Computed values

formula	symmetry	measured	functional	E_f [eV/atom]
wurtzite indium monoantimonide	-	InSb (zincblende, F-43m): formation enthalpy = -30.5 kJ/mol (300 K)	r2SCAN+rVV10	-0.19
orthorhombic RuTi2O	Cmcm, no. 63	-	r2SCAN meta-GGA	-1.74